With r2SCAN+D4, we obtain for triclinic Hg3AlBr4 in P-1, No. 2 a magnetic moment of 0.00 μB/atom.
With r2SCAN+D4, we obtain for monoclinic Bi4Al3I13 in Cm, No. 8 a magnetic moment of 0.00 μB/atom.
With hybrid DFT (HSE06), we obtain for tetragonal RbMnCrSe2 in I-4m2, No. 119 a magnetic moment of 0.00 μB/atom.
With hybrid DFT (HSE06), we obtain for BeCO3 in R-3c a magnetic moment of 0.00 μB/atom.
Calculations on trigonal Sc2H in P3m1, No. 156 with DFT-PBE yield a magnetic moment of 0.00 μB/atom.
Calculations on tetragonal Ba2La3Ti3O12 in P4/mmm, No. 123 with DFT-PBE yield a magnetic moment of 0.05 μB/atom.
With DFT (r2SCAN), we obtain for hexagonal Mn6PdBi6 in P-62m, No. 189 a magnetic moment of 1.84 μB/atom.
With r2SCAN+U, we obtain for FeCr3O6 in R-3 a magnetic moment of 0.00 μB/atom.
With DFT-PBE, we obtain for Ni2TiSn in Fm-3m a magnetic moment of 0.00 μB/atom.
With r2SCAN+rVV10, we obtain for orthorhombic TlCuHgTe2 in Pnma, No. 62 a magnetic moment of 0.00 μB/atom.
Calculations on monoclinic BiMnO3 in Cc, No. 9 with r2SCAN+U yield a magnetic moment of 0.80 μB/atom. In experiments on BiMnO3 (monoclinic perovskite, C2/c), the saturation moment per atom is 0.72 μB.
With DFT (r2SCAN), we obtain for rhombohedral La4Mn3O12 in R-3, No. 148 a magnetic moment of 0.00 μB/atom.
Calculations on orthorhombic Li2TiF6 in Fddd, No. 70 with DFT (r2SCAN) yield a magnetic moment of 0.00 μB/atom.
Calculations on monoclinic NaCrO3 in C2/c, No. 15 with DFT-PBE yield a magnetic moment of 0.20 μB/atom.
Calculations on tetragonal Sr2ZnTeO6 in I4/m, No. 87 with DFT (r2SCAN) yield a magnetic moment of 0.00 μB/atom.
With DFT (r2SCAN), we obtain for triclinic La5S8I15 in P1, No. 1 a magnetic moment of 0.00 μB/atom.
With HSE06+D3, we obtain for hexagonal RbNbSe2 in P63/mmc, No. 194 a magnetic moment of 0.00 μB/atom.
Calculations on cubic Ti2C3 in I-43d, No. 220 with DFT-PBE yield a magnetic moment of 0.00 μB/atom.
Calculations on Se in P3121 with r2SCAN+D3 yield a magnetic moment of 0.00 μB/atom.
Calculations on trigonal Cs3Mo2Cl9 in P-3m1, No. 164 with r2SCAN+rVV10 yield a magnetic moment of 0.00 μB/atom.
With r2SCAN+rVV10, we obtain for PbFCl-type PbIF a magnetic moment of 0.00 μB/atom.
With DFT (r2SCAN), we obtain for tetragonal K3SiF7 in P4/mbm, No. 127 a magnetic moment of 0.00 μB/atom.
With r2SCAN+rVV10, we obtain for Bi2ZnTiO6 in Pm a magnetic moment of 0.00 μB/atom.
Calculations on Na2LiAuO2 in Fmmm with DFT (r2SCAN) yield a magnetic moment of 0.00 μB/atom.
Calculations on LiLa2RuO6 in R-3 with r2SCAN+rVV10 yield a magnetic moment of 0.00 μB/atom.
With DFT (r2SCAN), we obtain for rhombohedral MnOsF6 in R-3, No. 148 a magnetic moment of 0.38 μB/atom.
Calculations on tetragonal Li2GaVO4 in I-4m2, No. 119 with DFT (r2SCAN) yield a magnetic moment of 0.25 μB/atom.
Calculations on CaMnSi2O6 in C2 with r2SCAN+U yield a magnetic moment of 0.00 μB/atom.
Calculations on orthorhombic VF2 in Pbcn, No. 60 with r2SCAN+U+rVV10 yield a magnetic moment of 0.00 μB/atom.
Calculations on Sc3W15In2 in P4/mmm with DFT-PBE yield a magnetic moment of 0.02 μB/atom.
Calculations on tetragonal KNa2NiO2 in I4/mmm, No. 139 with DFT (r2SCAN) yield a magnetic moment of 0.00 μB/atom.
With DFT (r2SCAN), we obtain for tetragonal Cu4TiTe4 in P-42m, No. 111 a magnetic moment of 0.00 μB/atom.